{"compound": "Hf(NH₂)Cl₃* → Hf(NH₂)Cl₂* + Cl* on Hf/N-terminated HfN(100)", "method": "rev-vdW-DF2", "d_TS(Hf-Cl), breaking bond [Å]": 3.65, "abs(ν_imag) at the TS, rigid slab [cm^-1]": 91, "transition-state net Bader charge of the adsorbate [e]": -1.09, "ZPE correction to the forward barrier [eV]": -0.03}